Calculations on a (001) slab of ThPo$_2$Br$_2$ (space group #12) (slab thickness = 6.7 Å) with DFT-r2SCAN yield an ionization energy of 5.39 eV.